compound, case, functional, remark, transition level above valence band of amorphous La2O3 (+2/+1) [eV]
oxygen vacancy near the a-La2O3/a-SiO2 interface, "site in the amorphous La2O3 film, 2.4 Å off interface 1, CN = 3 (La)", HISS, one site in one model; a lower structure may be missing; the same calculation in HSE06 missed its lab check, 3.65